At the PET-OMat-S (machine-learned potential) level, the (0001) facet of hexagonal Mn3Sn (#194) (d_slab = 4.2 Å) shows a specific surface energy of 1.20 J m⁻².

According to r2SCAN, the (110) facet of fluorite-type RaF2 (d_slab = 9.0 Å) has a specific surface energy of 0.44 J m⁻².